Calculated properties

Co$_{4}$NiSi$_{10}$ in R-3m, No. 166, +1.6% isotropic strain within the (10-10) plane / DFT-LDA / DOS near E$_{F}$ (about ±0.4 eV) 0.281 states/eV per atom / E(ε) − E(0) 6.179 meV per atom / mean in-plane stress (negative in compression) 4.957 GPa
HfCrCSi in R3m, No. 160 / PET-OMat-S (machine-learned potential) / shear modulus (VRH average) 50.68 GPa / VRH-averaged elastic modulus E 137.6 GPa / elastic tensor component C$_{11}$ 236.0 GPa / elastic tensor component C$_{12}$ 108.8 GPa / elastic tensor component C$_{13}$ 123.2 GPa / elastic tensor component C$_{33}$ 274.4 GPa
CaTi$_{2}$O$_{4}$ in Cmcm, No. 63, [010] axis strained uniaxially by +1.6% / PET-OMat-S (machine-learned potential) / E(ε) − E(0) 1.899 meV per atom / uniaxial stress σ (positive in tension) 3.445 GPa
TaRuS4 in P21/c, at 5 GPa / DFT (PBE) / DOS near E$_{F}$ (about ±0.4 eV) 0.474 states/eV per atom
NbZr$_{3}$O$_{8}$ in I4/mmm, No. 139, external pressure of 4.5 GPa / DFT (PBE) / DOS near E$_{F}$ (about ±0.4 eV) 0.335 states/eV per atom
CoPtGeSi in Pmn2$_{1}$, No. 31 / LAK / DOS near E$_{F}$ (about ±0.2 eV) 0.164 states/eV per atom
gray tin (Sn), +1% isotropic strain within the (111) plane / GFN1-xTB (tight binding) / E(ε) − E(0) 2.340 meV per atom / mean in-plane stress (negative in compression) 1.011 GPa
GeSiN$_{2}$O in P2$_{1}$, No. 4, [010] axis strained uniaxially by +1% / DFT (PBEsol) / mean lateral strain ε$_{lat}$ -0.086 %
Pb$_{2}$CoHgO$_{4}$ in P4/mmm, No. 123 / r2SCAN meta-GGA / magnetic moment per atom 0.2 μ_B/atom
AuBiAsCl in R3m, No. 160 / MACE-MPA-0 (machine-learned potential) (remark: doubtful: it relaxed to a cell whose proportions differ from the given one's by over 8%) / lowest optical-branch frequency at the BZ center (negative for an imaginary mode) 54.12 cm⁻¹
LiAsO$_{2}$ in P4mm, No. 99 / r2SCAN meta-GGA / m$_{h}$* (harmonic average over directions) 1.255 m₀
NaBi in P4/mmm, No. 123, external pressure of 1.5 GPa / r2SCAN meta-GGA / DOS near E$_{F}$ (about ±0.2 eV) 0.325 states/eV per atom / avg. Fermi velocity v$_{F}$ 11.82 10⁵ m/s